DFT results

| Formula | System | Functional | Remark | Result |
|---|---|---|---|---|
| amorphous-phase InGaZnO$_{4}$ | reaction Zn-O + CH3OH → Zn-OCH3 + H-O of one molecule with one Zn-O bond, at one 1.97 Å bond between the attacked Zn (bonded to 4 O) and the leaving O (bonded to 2 Zn and 2 In, at 84°, 113° and 166° to the bond), selected for its low transition state | rev-vdW-DF2 on r2SCAN+rVV10 geometries | the same calculation in r2SCAN+rVV10 missed its lab check on reaction energies; a learned potential made the glass; other bonds change too; the search is unsure in glasses with a metal | reaction energy (from the free gas and the empty glass, negative if favourable) 0.91 eV |
| hydroxylated anatase TiO$_{2}$(001) with 4.7 terminal OH/nm² | reaction O-TiCl3* + O → O-TiOCl2* + Cl (ligand's substitution by a radical; following O-H* + TiCl4 → O-TiCl3* + HCl; the grafted Ti is bonded to one O and one OH of the surface), periodic surface cell, 1.28 nm² | rev-vdW-DF2//r2SCAN+rVV10 | not checked against measurements | reaction energy (from the separated reactants to the separated products) -0.71 eV |
| reaction Zr(C2H4)Cp2Cl* → ZrCp2Cl* + C2H4* on Al-terminated D023-ZrAl3(110) | - | r2SCAN+rVV10//rev-vdW-DF2 | this method puts whole depositions too far uphill | reaction energy (each species adsorbed separately) -0.38 eV |
| reaction Ni(cyclo[CCHCHCHCH])(NO)* → Ni(NO)* + cyclo[CCHCHCHCH]* on Ni/Si-terminated NiSi(010) (axes b < a < c) | - | r2SCAN+rVV10//rev-vdW-DF2 | this method puts whole depositions too far uphill; an adsorbate's ring lies on the surface, and has nearly left its metal | reaction energy (each species adsorbed separately) -0.11 eV |
| reaction Hf(cyclo[C(CH2)CHCHCHCH])(CH3O)(MeCp)(CH3)* → Hf(CH3O)(MeCp)(CH3)* + cyclo[C(CH2)CHCHCHCH]* on Hf/N-terminated HfN(100) | - | rev-vdW-DF2 | this method puts whole depositions too far uphill; an adsorbate's ring lies on the surface, and has nearly left its metal | reaction energy (each species adsorbed separately) -0.11 eV |
| Ni(CH$_{2}$CHCH$_{2}$)$_{2}$(ads) → Ni(CH$_{2}$CHCH$_{2}$)(ads) + CH$_{2}$CHCH$_{2}$(ads) on Ni$_{2}$Al$_{3}$(10$\bar{1}$1) with Al termination | - | rev-vdW-DF2 | this method puts whole depositions too far uphill | reaction energy (each species adsorbed separately) -0.89 eV |
| the reaction Cu(C2H5)* → Cu(C2H4)* + H* on Al/Cu-terminated θ-CuAl2(101) | - | rev-vdW-DF2 | this method puts whole depositions too far uphill | reaction energy (each species adsorbed separately) 0.33 eV |
| CHCHN* → C$_{2}$H$_{2}$* + N* on the Al-terminated NiAl(100) surface | - | rev-vdW-DF2 | not checked against measurements | reaction energy (each species adsorbed separately) -0.23 eV |